Q: What does MACE-MPA-0+D3(BJ) (machine-learned potential) give for Mg2Cd3S2Se3 [No. 8]?
A: The G_VRH is 13.46 GPa, the VRH Young's modulus is 37.03 GPa, the Poisson's ratio from the Hill-averaged bulk and shear moduli is 0.376, the isotropic aggregate VP is 3.939 km/s, the aggregate shear-wave velocity VS is 1.759 km/s and the θD^el is 198.9 K.

Task: estimate the AM05 result for B substituting for Al (site 1 of 2) in In5Al2Sb7 [Cm] (1 in 6).
Answer: calculated energy separation between the highest filled and lowest empty states 0.000 eV

Q: What does PBEsol0 give for the neutral point defect V_Rb (site 2 of 3) in Rb3KCu2P2 [No. 6] (cell size N_atoms = 32)?
A: The calculated largest eigenvalue gap in the neighborhood of the Fermi level is 1.430 eV and the largest single-site spin moment (m_max) is 0.103 μ_B.

Q: What does DFT (r2SCAN) give for the (001) surface of EuIrSn2 [No. 63] (11.2 Å slab)?
A: The vacuum work function is 4.02 eV.

Task: estimate the WC result for La3AuGa2 [No. 123] (remark: doubtful: it includes the strain energy of another functional's geometry).
Answer: formation energy -0.58 eV per atom

Q: What does vdW-DF give for the point defect Ni_Cu (site 1 of 2) in Pt3Cu4 [No. 146] (substituted fraction x = 1/16)?
A: The electronic density of states near the Fermi level (within about 0.4 eV) is 0.731 states/eV per atom.

Q: What does MVS give for the (110) surface of FeN4 [No. 2] (7.1 Å slab) (remark: doubtful)?
A: The vacuum work function is 4.94 eV.

Q: What does DFT (PBEsol) give for Ag2TiTe3 [No. 36]?
A: The V/N is 30.0 Å³ per atom.

Q: What does DFT (PBEsol) give for the neutral point defect Po_Pb in rocksalt PbPo (32-atom host supercell, Po-rich regime) (remark: doubtful)?
A: The formation energy is 0.26 eV.

Task: estimate the DFT (PBEsol) result for the (11-20) surface of ZrNb3Al2C2 [No. 156] (7.8 Å slab).
Answer: vacuum work function 3.40 eV

Task: estimate the DFT (r2SCAN) result for the (001) surface of MoSi2 [No. 62] (16.7 Å slab).
Answer: specific surface energy 2.76 J/m^2

Task: estimate the MACE-MPA-0 (machine-learned potential) result for the neutral point defect V_Rh (next to 4 Hf, 1 Mg and 3 Zn) in MgHf2Rh4Zn [No. 166] (32-atom cell, μi = μi(pure element)).
Answer: formation energy 2.10 eV

Q: What does DFT (r2SCAN) give for BaNi3P2 [No. 12]?
A: The electronic density of states near the Fermi level (within about 0.4 eV) is 0.645 states/eV per atom.

Task: estimate the rVV10 result for Hf3Sn2S3Se7 [No. 156].
Answer: calculated largest eigenvalue gap in the neighborhood of the Fermi level 0.378 eV and calculated energy separation between the highest filled and lowest empty states 0.378 eV

Task: estimate the PBE0 result for the neutral point defect V_S (site 1 of 3) in Pb4Sn2S3Se3 [No. 25] (cell size N_atoms = 24) (remark: doubtful: the k-mesh, or the interpolation on it, may be too coarse).
Answer: calculated largest eigenvalue gap in the neighborhood of the Fermi level 0.646 eV and calculated energy separation between the highest filled and lowest empty states 0.646 eV

Task: estimate the PBEsol+U result for UTi2O6 [C2/m].
Answer: calculated electronic band gap 1.09 eV

Q: What does hybrid DFT (HSE06) give for the point defect Ge_S in 2H-TaS2 (substituted fraction x = 1/16)?
A: The electronic density of states near the Fermi level (within about 0.4 eV) is 0.457 states/eV per atom.

Task: estimate the hybrid DFT (HSE06) result for Co substituting for Ir in Y3Ir2Pd [Cmmm] (25% Co).
Answer: electronic density of states near the Fermi level (within about 0.4 eV) 0.390 states/eV per atom, spin polarization near the Fermi level 7.33 %, net magnetic moment of the simulation cell (spin only) 1.689 μ_B and largest single-site spin moment (m_max) 1.854 μ_B

Q: What does DFT (PBEsol) give for Y2Ni2Cu3 [No. 12]?
A: The calculated electronic band gap is 0.00 eV.

Task: estimate the HISS result for SrHf29Si18 [No. 8].
Answer: electronic density of states near the Fermi level (within about 0.4 eV) 0.357 states/eV per atom

Q: What does DFT (r2SCAN) give for BaGa2Se4 [No. 66]?
A: The θD^el is 200.0 K.

Task: estimate the hybrid DFT (HSE06) result for the (110) surface of Ag2HgGeSe2Te2 [No. 42] (9.2 Å slab).
Answer: electron affinity (EA) 4.02 eV

Task: estimate the MACE-MPA-0+D3(BJ) (machine-learned potential) result for K4Si2AsP3 [No. 8].
Answer: formation energy -0.50 eV per atom

Task: estimate the hybrid DFT (HSE06) result for a thin (001)-oriented layer of NiGaO3 (~9 Å thick ({0001} of the parent hexagonal lattice), outermost Ga replaced by Sc).
Answer: electron affinity (EA) 5.76 eV

Task: estimate the BLYP result for the (0001) surface of Au3Cu3Ga [No. 176] (11.2 Å slab).
Answer: electronic density of states near the Fermi level (within about 0.2 eV) 0.333 states/eV per atom

Q: What does hybrid DFT (HSE06) give for the neutral point defect V_Mo (site 2 of 2) in Ta4WMo3 [No. 47] (32-atom cell, μi = μi(pure element)) (remark: doubtful: it includes the strain energy of another functional's geometry)?
A: The formation energy is 3.73 eV.

Q: What does PET-OMat-S (machine-learned potential) give for Pb3CdSeTe3 [No. 38] (remark: without LO-TO splitting)?
A: The maximum zone-center phonon frequency (no LO-TO splitting) is 124 cm^-1.

Task: estimate the hybrid DFT (HSE06) result for the neutral point defect V_Zr in La2ScZrAs4 [No. 10] (32-atom cell, μi = μi(pure element)) (remark: doubtful: it includes the strain energy of another functional's geometry).
Answer: formation energy 4.94 eV

Q: What does DFT (r2SCAN) give for Co8Mn3AlGa4 [No. 221]?
A: The magnetic moment is 0.93 μ_B/atom.

Task: estimate the PET-MAD-S 1.6+D3(BJ) (machine-learned potential) result for CaYIr [F-43m].
Answer: isotropic aggregate VP 3.427 km/s, aggregate shear-wave velocity VS 1.244 km/s and θD^el 142.9 K

Q: What does PET-OMat-S (machine-learned potential) give for Rb3KIn4Sb4H4 [No. 160]?
A: The bulk modulus K is 20 GPa.

Task: estimate the hybrid DFT (HSE06) result for the (11-20) surface of Cs5CuBi2 [R-3m] (16.1 Å film).
Answer: calculated smallest valence-to-conduction band gap at the same k-point 0.524 eV